Computed values

Compound; Symmetry; Case; Functional; Remark; Result
Ca2CuFeO3S; P4/nmm; (100) surface, 9.4 Å film; DFT-HSE06; -; largest spin moment on one atom 4.038 μB
Cu5Ni3Pt2; P-6m2; gold at the nickel position (Au_{Ni}) (site 2 of 2), Au doping level: 16.7%; DFT-PBEsol; -; "lattice constant a 2.621 Å; lattice constant c 20.89 Å; mean distance from the doped site to its 12 nearest neighbours 2.686 Å; change in volume per atom 3.046 %"
BrCl3Cs2Yb; Immm; -; DFT-HSE06; -; electron effective mass 0.41 electron masses
Lu2Te3; R-3; scandium at the lutetium position (Sc_{Lu}) (site 2 of 3), 1 of 12 replaced; DFT-PBEsol; -; substitution energy 0.2 eV
(010) Ir5PtSc6 surface; Cmmm; 13.3-Å-thick slab; DFT-HSE06; -; work function 4.0 eV
(010) Cu5Zn6 surface; Immm; 9.4-Å-thick slab; HSE12s; doubtful; density of states within about 0.2 eV of the Fermi level 0.247 states/eV per atom
Hf2CoSn; P21/m; -; PBEsol+DMFT; -; "largest lasting moment of a d shell in the paramagnet 0.094 μB; largest instantaneous moment of a d shell 1.439 μB; mass enhancement of the quasiparticles 1.084"
BeTe2Zn; Pmc2_1; -; DD-r2SCANH; -; calculated band gap 2.6 eV